{"formula": "Sc3GeTe2", "sg": "Fddd", "xc": "DFT (PBEsol)", "average DOS within approximately ±0.4 eV of the Fermi level [states/eV per atom]": 0.411}
{"formula": "ScNi8P2", "sg": "C2/m", "case": "(0 0 1)-oriented surface, 20.2 Å slab", "xc": "r2SCAN+rVV10", "γ_surf [J/m²]": 2.38}
{"formula": "Zr2TiAl", "sg": "Fm-3m", "case": "(110) surface, 7.2 Å film", "xc": "r2SCAN+D3(BJ)-ATM", "γ_surf [J/m²]": 1.93}
{"formula": "HfTeSe4", "sg": "P2/m", "case": "2D form, thickness of 3 layers", "xc": "LAK", "ionization energy [eV]": 5.63}